Calculations on an adatom of nitrogen on the (110)-oriented molybdenum surface (most favorable site of the most weakly adsorbed atom at a surface coverage of 5.3 N atoms per nm² (3 per supercell), the rest left on the surface) with rev-vdW-DF2 yield a lowest of the three vibrational frequencies of N (host atoms fixed) of 339 cm⁻¹, a middle of the three vibrational frequencies of N (host atoms fixed) of 487 cm⁻¹ and a N vib. freq. (fixed host, max. of 3 modes) of 574 cm⁻¹. With rev-vdW-DF2, we obtain for atomic nitrogen occupying a subsurface interstice of nickel/silicon-terminated NiSi(111) (axes b < a < c, 1.3 N atoms/nm², most stable site up to 2.15 Å deep) a lowest of the three vibrational frequencies of N (host atoms fixed) of 469 cm⁻¹, a middle of the three vibrational frequencies of N (host atoms fixed) of 661 cm⁻¹ and a N vib. freq. (fixed host, max. of 3 modes) of 702 cm⁻¹.